Computed values

H interstitial in 1:1:1 (In:Sn:Zn) amorphous In-Sn-Zn oxide
functional: DFT (r2SCAN)
remark: a learned potential made the glass; probably too shallow; leaves out levels buried in the valence band
standard deviation over sites of the occupied Kohn-Sham level of H, charge -1: 0.18 eV